First-principles data

Se4 V1 W1 (P-6m2) | DFT (LDA) | density of states within about 0.4 eV of the Fermi level: 0.334 states/eV per atom | spin polarisation near the Fermi level: -15.67 % | largest spin moment on one atom: 0.852 μB
C2 Hf5 N3 (R-3m) | DFT (PBE) | density of states within about 0.4 eV of the Fermi level: 0.237 states/eV per atom
Y3Pt4 (R-3), Ag substituting for Pt (site 1 of 3), 1 in 16 | DFT (PBEsol) | density of states within about 0.4 eV of the Fermi level: 0.466 states/eV per atom
Al2 C2 Ti1 W3 (P3m1), vanadium replacing W (site 2 of 3), 1 in every 12 substituted | DFT (PBEsol) | density of states within about 0.4 eV of the Fermi level: 0.455 states/eV per atom
Nb2MoReS8 (Pmm2), neutral Nb vacancy (site 2 of 2), 24-atom cell | DFT (PBE) | density of states within about 0.4 eV of the Fermi level: 0.563 states/eV per atom
CSi7 (P-4m2), P substituting for Si (site 2 of 4), 1 in 28 | PW91 | density of states within about 0.4 eV of the Fermi level: 0.117 states/eV per atom
Hf3 Nb1 O8 (Pmm2), neutral O vacancy (site 4 of 6), simulation box of 24 atoms | DFT (PBE) (remark: doubtful) | density of states within about 0.4 eV of the Fermi level: 0.209 states/eV per atom
C15 LuFe2 (Fd-3m), Cu replacing Fe, 25% Cu-doped | DFT (PBE) | density of states within about 0.4 eV of the Fermi level: 1.021 states/eV per atom | spin polarisation near the Fermi level: -41.77 % | net spin moment of the cell: 4.869 μB | largest spin moment on one atom: 1.913 μB